Simulation summary

Formula & Symmetry & System & Method & Nearest-neighbor Si-S distance (charge state +2) [Å] & Nearest-neighbor Si-S distance (charge state 0) [Å] & Nearest-neighbor Si-S distance (charge state -1) [Å] \\
\hline
Zn$_{4}$SeS$_{3}$ & P$\bar{4}$3m & point defect Si$_{\mathrm{i}}$, atomically ordered alloy & DD-RSH-CAM & 2.24 & 2.06 & 2.13 \\